Q: What does r²SCAN molecular dynamics give for the recoil ejection of SiF from the surface of Cl-passivated Si(111) (one Cl per top-layer Si) after substitution of F for Cl at 2.6 nm⁻² (COM kick to SiF along the outward normal, E_recoil = 7.731 eV, 3 Si-Si bonds to slab, group's Si at depth 2.06 Å from topmost atom, A_cell = 1.15 nm², T = 0 K, one run)?
A: The potential energy change at 109.73 fs is 6.37 eV and the potential energy change at 135.88 fs is 6.27 eV.

Task: estimate the r²SCAN molecular dynamics result for one impact of a neutral 25 eV Ar atom on hydroxylated monoclinic HfO2(001), with 7.6 bridging OH per nm², after adding 7.6 HF per nm² (incident along the normal, aimed at a point 0.1 Å from the highest Hf atom, on a line that passes 0.70 Å from F at the top and 1.99 Å from H at the top, slab at 0 K, depths below the host's highest atom, negative above it) (remark: the total energy wasn't well conserved; one trajectory, not a mean).
Answer: potential energy change at 1.2 fs -0.02 eV, potential energy change at 7.1 fs 0.11 eV, potential energy change at 13 fs 1.65 eV, potential energy change at 20.4 fs 7.51 eV, potential energy change at 29.8 fs 7.46 eV and potential energy change at 49.4 fs 16.66 eV